Simulation summary

MnGa2O4 (Fd-3m), neutral Mn vacancy, 28-atom cell
functional: LDA
remark: doubtful: the moment doesn't fit the electron count, so bands are partly filled on this k-mesh
M_tot per cell: 5.984 μB
max. atomic spin moment ms: 4.532 μB

Sc2InAl2N5 (R-3m), Zr substituting for Sc, 25% Zr
functional: PBE
remark: doubtful
M_tot per cell: 0.225 μB
max. atomic spin moment ms: 0.099 μB

Si4O7N (P1), middle pair
functional: PBE+D3
M_tot per cell: 2 μB
max. atomic spin moment ms: 0.551 μB

Ge3N4 (P31c), point defect In_Ge (site 2 of 2), 1 out of 12
functional: PBE+D3(BJ)
remark: doubtful
M_tot per cell: 0.000 μB
max. atomic spin moment ms: 0.001 μB

GeSi2O6 (C2), neutral point defect V_Ge, periodic cell with 36 atoms
functional: r2SCAN
M_tot per cell: 4 μB

chalcopyrite CuGaSe2 (I-42d), Mn substituting for Cu, under -1.6% of biaxial strain in the (001) plane, 1 in 8
functional: PBE
M_tot per cell: 4.073 μB
max. atomic spin moment ms: 3.709 μB

ordered In0.75Ga0.25Se (P3m1), neutral point defect Ga_Se (site 2 of 4), periodic cell with 32 atoms
functional: rev-vdW-DF2
remark: doubtful: the moment doesn't fit the electron count, so bands are partly filled on this k-mesh
M_tot per cell: 0.556 μB
max. atomic spin moment ms: 0.081 μB

ordered Mg0.25Zn0.75S0.75Te0.25 (P3m1), point defect Sb_Te, 1 out of 4
functional: PBEsol
remark: doubtful: the moment doesn't fit the electron count, so bands are partly filled on this k-mesh
M_tot per cell: 0.556 μB
max. atomic spin moment ms: 0.088 μB

ScGe2SbTe5 (P3m1), point defect B_Ge (site 2 of 2), 1 out of 8
functional: rev-vdW-DF2
remark: doubtful: the moment doesn't fit the electron count, so bands are partly filled on this k-mesh
M_tot per cell: 0.781 μB
max. atomic spin moment ms: 0.151 μB

SnNaSb (P63mc), point defect Se_Sb, 1 out of 8
functional: PBE
remark: doubtful
M_tot per cell: 0.087 μB
max. atomic spin moment ms: 0.020 μB

ordered W0.5Mo0.5O3 (Cmm2), point defect N_O (site 3 of 4), N doping level: 4.17%
functional: PBEsol
M_tot per cell: 1 μB
max. atomic spin moment ms: 0.407 μB

ordered Mg0.75Zn0.25O (R-3m), neutral point defect H_i, periodic cell with 32 atoms
functional: WC
remark: doubtful
M_tot per cell: 0.125 μB
max. atomic spin moment ms: 0.021 μB

InCu2ScO4 (P-3m1), point defect N_O (site 2 of 2), N doping level: 6.25%
functional: PBEsol+U
remark: doubtful
M_tot per cell: 1 μB
max. atomic spin moment ms: 0.187 μB

ordered AlP0.375As0.625 (R3m), neutral point defect V_Al (site 8 of 8), periodic cell with 48 atoms
functional: PBE+D3(BJ)
remark: doubtful: the moment doesn't fit the electron count, so bands are partly filled on this k-mesh
M_tot per cell: 1.211 μB
max. atomic spin moment ms: 0.105 μB

1T-SnSe2 (P-3m1), point defect Ga_Sn, 1 out of 9
functional: PBE+D3(BJ)
remark: doubtful: the moment doesn't fit the electron count, so bands are partly filled on this k-mesh
M_tot per cell: 0.750 μB
max. atomic spin moment ms: 0.077 μB

TaVO5 (Pnma), neutral O vacancy (site 1 of 4), 28-atom cell
functional: r2SCAN
M_tot per cell: 2.001 μB
max. atomic spin moment ms: 1.454 μB